Calculated properties

Crystal & Space group & System & Functional & Remark & Result \\
\hline
Ru6NiAl7 & R-3 & In-for-Al substitution (In_Al) (next to 2 Ni and 6 Ru), 1 in 14 & HSE & - & mean density of states in a window of roughly ±0.4 eV centred on EF 0.395 states/eV per atom \\
Hf2FePtSb2 & I-42d & neutral Pt antisite on the Sb site (Pt_Sb), 24-atom cell, from the pure elements & SevenNet-l3i5 (machine-learned potential) & - & ΔEf 0.46 eV \\
In4Se3S & - & Sb substituting for Se (site 3 of 3) in a sheet, 1 in 12 & r2SCAN+D3(BJ) & doubtful & EA 5.55 eV \\
MgAu2Bi & P4/mmm & (110) surface, 9.7 Å film & GGA-PBEsol & - & mean density of states in a window of roughly ±0.2 eV centred on EF 0.335 states/eV per atom \\